{"compound": "TlTaBr₆", "space_group": "F4̄3m", "method": "rev-vdW-DF2", "remark": "the crystal is unstable", "reaction energy for loss of bromine as a solid [eV per Br atom]": 0.89}
{"compound": "Cs2SeBr6", "space_group": "Fm-3m", "method": "rev-vdW-DF2", "reaction energy for loss of bromine as a solid [eV per Br atom]": 0.45}
{"compound": "Fe₂ZrBr₁₀", "space_group": "C2/m", "method": "r²SCAN+rVV10", "reaction energy for loss of bromine as a solid [eV per Br atom]": 0.52, "mass fraction released as Br in the first step [%]": 8.0}
{"compound": "RbTl4Br5", "space_group": "P4/mmm", "method": "rev-vdW-DF2", "reaction energy for loss of bromine as a solid [eV per Br atom]": 1.70}
{"compound": "Ca₂ThBr₆", "space_group": "P3m1", "method": "rev-vdW-DF2", "remark": "the crystal is unstable", "reaction energy for loss of bromine as a solid [eV per Br atom]": 2.06}
{"compound": "vacancy-ordered double perovskite Cs₂PtBr₆", "method": "rev-vdW-DF2", "reaction energy for loss of bromine as a solid [eV per Br atom]": 0.60}
{"compound": "ThSeBr₂", "space_group": "C2/m", "method": "rev-vdW-DF2", "remark": "the crystal is unstable", "reaction energy for loss of bromine as a solid [eV per Br atom]": 1.38}